CuZnO2 (space group C2/m) by DFT-PBEsol => E<sub>form</sub> -0.87 eV/atom
ordered Co<sub>2</sub>Ge<sub>0.5</sub>Si<sub>0.5</sub> (space group P-6m2, no. 187) by DFT-PBE => unit cell dimension a 3.944 Å, cell parameter along the c axis 4.956 Å, density ρ 8.370 g/cm3, average nearest-neighbor distance ⟨d<sub>NN</sub>⟩ 2.328 Å
Mn<sub>2</sub>ScSb<sub>2</sub> (space group P-3m1, no. 164), -1.2% biaxial strain in the (0001) plane by MACE-MPA-0 (machine-learned potential) => cell volume per atom 21.8 Å³ per atom
PSb (space group R3m, no. 160) by DFT-PBEsol => density ρ 5.658 g/cm3, average nearest-neighbor distance ⟨d<sub>NN</sub>⟩ 2.644 Å, unit cell dimension a 3.922 Å, cell parameter along the c axis 10.10 Å, mean distance d<sub>avg</sub> of the 6 nearest atoms from the P site 2.832 Å
Ca2Sn (space group Pnma), +0.75% shear strain between [010] and [100] by DFT-PBE => average nearest-neighbor distance ⟨d<sub>NN</sub>⟩ 3.221 Å, shortest center-to-vertex distance in the Sn coordination polyhedron 3.158 Å, longest Sn–neighbour distance in the first coordination sphere 3.708 Å
Fe<sub>2</sub>InAgTe<sub>4</sub> (space group I-42m, no. 121) by DFT-PBEsol => unit cell dimension a 6.140 Å, cell parameter along the c axis 12.21 Å, density ρ 6.092 g/cm3, average nearest-neighbor distance ⟨d<sub>NN</sub>⟩ 2.600 Å, shortest center-to-vertex distance in the Fe coordination polyhedron 2.539 Å, longest Fe–neighbour distance in the first coordination sphere 2.539 Å
CrWO<sub>6</sub> (space group P4/mbm, no. 127) by DFT-PBEsol => E<sub>form</sub> -1.74 eV/atom
PbCdO<sub>2</sub>, ultrathin sheet, -2% biaxial strain in its plane by HSE03 => theoretical smallest direct gap 3.537 eV
IrTaTe<sub>4</sub>, ultrathin sheet by DFT (LDA) => work function φ 4.76 eV
ReHf<sub>2</sub>WS<sub>5</sub>Se<sub>3</sub> (space group Pm, no. 6) by r²SCAN+D3(BJ) => E<sub>form</sub> -1.04 eV/atom
Pb<sub>3</sub>Mg<sub>2</sub>S<sub>4</sub>Se (space group Imm2, no. 44), +1.5% shear strain between [001] and [100] by DFT-PBEsol => average nearest-neighbor distance ⟨d<sub>NN</sub>⟩ 2.722 Å, shortest center-to-vertex distance in the S coordination polyhedron 2.561 Å, longest S–neighbour distance in the first coordination sphere 2.906 Å
ZrN (space group Fm-3m, no. 225), at 9 GPa by DFT-PBEsol (remark: without LO-TO splitting) => highest Γ-point phonon frequency 531 cm⁻¹
KCrS2 (space group R-3m), -3.6% biaxial strain in the (0001) plane by AM05 => magnetization M 0.75 μ_B/atom
CsCNS (space group Pnma, no. 62), +1% biaxial strain in the (001) plane by DFT-PBEsol => ΔE vs. the undeformed cell 0.184 meV/atom, mean in-plane normal stress in the tension-positive convention 0.192 GPa
MoW<sub>2</sub>Nb<sub>2</sub> (space group Cm, no. 8), -1.5% biaxial strain in the (001) plane by DFT-r2SCAN => unit cell dimension a 12.99 Å, lattice constant b 4.486 Å, cell parameter along the c axis 2.838 Å, density ρ 13.16 g/cm3, average nearest-neighbor distance ⟨d<sub>NN</sub>⟩ 2.722 Å, shortest center-to-vertex distance in the W coordination polyhedron 2.725 Å
Ni<sub>2</sub>Pt<sub>2</sub>SiGe<sub>3</sub> (space group Pm, no. 6), +3.38% shear strain between [001] and [010] by MACE-MPA-0 (machine-learned potential) => ΔE vs. the undeformed cell 2.378 meV/atom, σ<sub>shear</sub> 1.500 GPa